## gas-phase dissociative ionization e⁻ + nPrOH → CH3CH2CH2O + H⁺ + 2 e⁻, parent molecule: 1-propanol
ωB97M-V//ωB97X-D3(BJ) results
reaction threshold energy from thermochemistry at 0 K: 17.79 eV

## the gas-phase dissociative ionization e⁻ + Co(PF3)2 → Co(PF3) + PF3⁺ + 2 e⁻
ωB97M-V//ωB97X-D3(BJ) results
remark: not checked against measurements; the double hybrid and the other functionals disagree; spin-contaminated
reaction threshold energy from thermochemistry at 0 K: 12.73 eV

## dissociative electron attachment to gas-phase ScH2(OH) yielding ScH(OH)⁻ + H
CCSD(T)//ωB97X-D3(BJ) results
remark: not checked against measurements; spin-contaminated
reaction threshold energy from thermochemistry at 0 K: 2.39 eV

## dissociative electron attachment to gas-phase CHFClBr yielding CHFBr⁻ + Cl
r2SCAN-D4//ωB97X-D3(BJ) results
remark: not checked against measurements
reaction threshold energy from thermochemistry at 0 K: 2.11 eV

## the gas-phase dissociative ionization e⁻ + ZrCl2(NMe2) → ZrCl2 + NMe2⁺ + 2 e⁻
B2GP-PLYP-D3(BJ)//ωB97X-D3(BJ) results
remark: not checked against measurements; a ground state's spin is unsure; the ion is taken intact, though it has a lower isomer
reaction threshold energy from thermochemistry at 0 K: 13.04 eV

## gas-phase ion-pair dissociation e⁻ + Zn(GeH3)Cl → Zn(GeH3)⁺ + Cl⁻ + e⁻
r2SCAN-D4//ωB97X-D3(BJ) results
remark: not checked against measurements
reaction threshold energy from thermochemistry at 0 K: 8.00 eV

## gas-phase dissociative ionization e⁻ + InMe(NHtBu) → InMe + NHtBu⁺ (rearranged) + 2 e⁻
PBE0-D3(BJ)//ωB97X-D3(BJ) results
remark: not checked against measurements
reaction threshold energy from thermochemistry at 0 K: 6.29 eV

## gas-phase dissociative ionization e⁻ + Mn(EtCp)2 → Mn(EtCp) + EtCp⁺ + 2 e⁻
B2GP-PLYP-D3(BJ)//ωB97X-D3(BJ) results
remark: not checked against measurements; a ground state's spin is unsure
reaction threshold energy from thermochemistry at 0 K: 10.69 eV

## the gas-phase dissociative electron attachment e⁻ + GeMe3Et → GeMe3⁻ + C2H5
PBE0-D3(BJ)//ωB97X-D3(BJ) results
remark: not checked against measurements
reaction threshold energy from thermochemistry at 0 K: 2.05 eV

## the gas-phase dissociative electron attachment e⁻ + SiMe3Br → SiMe3⁻ + Br
PBE0-D3(BJ)//ωB97X-D3(BJ) results
remark: not checked against measurements
reaction threshold energy from thermochemistry at 0 K: 3.54 eV

## the gas-phase dissociative electron attachment e⁻ + WO(OH)2 → W(OH)2 + O⁻
PBE0-D3(BJ)//ωB97X-D3(BJ) results
remark: not checked against measurements; a ground state's spin is unsure
reaction threshold energy from thermochemistry at 0 K: 6.14 eV

## gas-phase ion-pair formation e⁻ + BMe2(OiPr) → BMe2⁺ + OiPr⁻ + e⁻
PBE0-D3(BJ)//ωB97X-D3(BJ) results
remark: not checked against measurements
reaction threshold energy from thermochemistry at 0 K: 10.11 eV

## the gas-phase dissociative ionization e⁻ + MoOCl3 → MoCl3⁺ + O + 2 e⁻
ωB97M-V//ωB97X-D3(BJ) results
remark: not checked against measurements
reaction threshold energy from thermochemistry at 0 K: 14.91 eV

## gas-phase ion-pair formation e⁻ + InMe2(NEtMe) → InMe(NEtMe)⁺ + CH3⁻ + e⁻
ωB97M-V//ωB97X-D3(BJ) results
remark: not checked against measurements
reaction threshold energy from thermochemistry at 0 K: 8.59 eV

## the gas-phase dissociative electron attachment e⁻ + CF2BrI → CFBrI⁻ + F
r2SCAN-D4//ωB97X-D3(BJ) results
remark: not checked against measurements
reaction threshold energy from thermochemistry at 0 K: 2.26 eV

## the gas-phase dissociative ionization e⁻ + CoBr3 → CoBr2⁺ + Br + 2 e⁻
r2SCAN-D4//ωB97X-D3(BJ) results
remark: not checked against measurements; a ground state's spin is unsure
reaction threshold energy from thermochemistry at 0 K: 11.63 eV

## gas-phase dissociative ionization e⁻ + ScCl2(OMe) → ScCl(OMe)⁺ + Cl + 2 e⁻
r2SCAN-D4//ωB97X-D3(BJ) results
remark: not checked against measurements
reaction threshold energy from thermochemistry at 0 K: 11.52 eV

## electron-impact cracking of OsOF4 gas to OsOF3⁺ + F + 2e⁻
PBE0-D3(BJ)//ωB97X-D3(BJ) results
remark: not checked against measurements
reaction threshold energy from thermochemistry at 0 K: 14.12 eV

## the gas-phase dissociative ionization e⁻ + B(CO) → B + CO⁺ + 2 e⁻
B2GP-PLYP-D3(BJ)//ωB97X-D3(BJ) results
remark: not checked against measurements
reaction threshold energy from thermochemistry at 0 K: 15.03 eV

## gas-phase ion-pair formation e⁻ + Mo(NtBu)(NH2)2 → Mo(NtBu)(NH2)⁺ + NH2⁻ + e⁻
ωB97M-V//ωB97X-D3(BJ) results
remark: not checked against measurements; a ground state's spin is unsure
reaction threshold energy from thermochemistry at 0 K: 9.41 eV

## gas-phase dissociative ionization e⁻ + Ir(acac)(cod) → Ir(cod) + acac⁺ (rearranged) + 2 e⁻, acac: acetylacetonato, cod: 1,5-cyclooctadiene
ωB97M-V//ωB97X-D3(BJ) results
remark: not checked against measurements
reaction threshold energy from thermochemistry at 0 K: 13.43 eV

## gas-phase ion-pair formation e⁻ + GaBr3(NHMe2) → GaBr2(NHMe2)⁺ + Br⁻ + e⁻
B2GP-PLYP-D3(BJ)//ωB97X-D3(BJ) results
remark: not checked against measurements
reaction threshold energy from thermochemistry at 0 K: 6.90 eV

## the gas-phase ion-pair formation e⁻ + TeH(OMe) → TeH⁻ + OCH3⁺ (rearranged) + e⁻
r2SCAN-D4//ωB97X-D3(BJ) results
remark: not checked against measurements
reaction threshold energy from thermochemistry at 0 K: 7.26 eV

## gas-phase dissociative electron attachment e⁻ + HfMeCl3 → HfMeCl2⁻ + Cl
PBE0-D3(BJ)//ωB97X-D3(BJ) results
remark: not checked against measurements
reaction threshold energy from thermochemistry at 0 K: 4.44 eV